First-principles data

DFT (r2SCAN) gives SrMgAu [P4/nmm] a ρλ along the worst axis of 25.1 ×10⁻¹⁶ Ω m².
DFT (r2SCAN) predicts that CeMgSn [Pnma] has a ρλ along the worst axis of 98.0 ×10⁻¹⁶ Ω m² and a transport spin polarization of 28 %.
r2SCAN+rVV10 predicts that Pd<sub>5</sub>AlI<sub>2</sub> [I4/mmm] has a ρλ along the worst axis of 82.6 ×10⁻¹⁶ Ω m².
DFT (r2SCAN) gives Ta4C3 [R3m] a ρλ along the worst axis of 60.0 ×10⁻¹⁶ Ω m².
DFT (r2SCAN) predicts that ZnGa<sub>2</sub>Sn [Cmcm] has a ρλ along the worst axis of 12.5 ×10⁻¹⁶ Ω m².
DFT (r2SCAN) predicts that SrIn2Al2 [I4/mmm] has a ρλ along the worst axis of 62.2 ×10⁻¹⁶ Ω m².
r2SCAN+U+rVV10 gives Cs<sub>3</sub>NaMn<sub>2</sub>Cl<sub>9</sub> [P-3m1] a ρλ along the worst axis of 391 ×10⁻¹⁶ Ω m² and a transport spin polarization of 100 %.
DFT (r2SCAN) gives LaRhGe<sub>2</sub> [Immm] a ρλ along the worst axis of 76.8 ×10⁻¹⁶ Ω m².
DFT (r2SCAN) gives ZrPtAu [I4mm] a ρλ along the worst axis of 16.3 ×10⁻¹⁶ Ω m².
DFT (r2SCAN) gives Zr<sub>2</sub>Ag<sub>3</sub>Al<sub>2</sub> [Cmmm] a ρλ along the worst axis of 34.1 ×10⁻¹⁶ Ω m².
DFT (r2SCAN) predicts that YScZn [I4mm] has a ρλ along the worst axis of 29.5 ×10⁻¹⁶ Ω m².
DFT (r2SCAN) gives Ni4GaGe3 [Cm] a ρλ along the worst axis of 17.5 ×10⁻¹⁶ Ω m².
DFT (r2SCAN) predicts that V<sub>6</sub>BP<sub>2</sub> [P-62m] has a ρλ along the worst axis of 24.3 ×10⁻¹⁶ Ω m².
DFT (r2SCAN) gives Ca<sub>2</sub>Ni<sub>3</sub>CuGe<sub>4</sub> [P-4m2] a ρλ along the worst axis of 21.9 ×10⁻¹⁶ Ω m².
DFT (r2SCAN) predicts that Ca<sub>2</sub>Mn<sub>12</sub>P<sub>7</sub> [P-6] has a ρλ along the worst axis of 57.7 ×10⁻¹⁶ Ω m² and a transport spin polarization of -14 %.
DFT (r2SCAN) predicts that Ba<sub>3</sub>Zn<sub>4</sub>Al<sub>2</sub> [C2/m] has a ρλ along the worst axis of 50.1 ×10⁻¹⁶ Ω m².
DFT (r2SCAN) gives Y<sub>2</sub>Ga<sub>3</sub>Sn [Pmm2] a ρλ along the worst axis of 25.1 ×10⁻¹⁶ Ω m².
DFT (r2SCAN) gives AuAlSn [P4/nmm] a ρλ along the worst axis of 14.5 ×10⁻¹⁶ Ω m².
DFT (r2SCAN) predicts that Sr<sub>2</sub>Pt<sub>6</sub>SnSi [C2/m] has a ρλ along the worst axis of 36.3 ×10⁻¹⁶ Ω m².
DFT (r2SCAN) gives Ca<sub>2</sub>RhPtZn [Imm2] a ρλ along the worst axis of 25.5 ×10⁻¹⁶ Ω m².
DFT (r2SCAN) gives Sr<sub>2</sub>MgPtO<sub>6</sub> [R-3] a ρλ along the worst axis of 37.2 ×10⁻¹⁶ Ω m² and a transport spin polarization of -100 %.
DFT (r2SCAN) predicts that Ni<sub>2</sub>PtCu [Cmmm] has a ρλ along the worst axis of 8.83 ×10⁻¹⁶ Ω m² and a transport spin polarization of 8 %.
DFT (r2SCAN) gives chrome carbide [R-3c] a ρλ along the worst axis of 26.6 ×10⁻¹⁶ Ω m².
DFT (r2SCAN) gives La<sub>2</sub>PdGa<sub>3</sub> [P6<sub>3</sub>/mmc] a ρλ along the worst axis of 26.3 ×10⁻¹⁶ Ω m².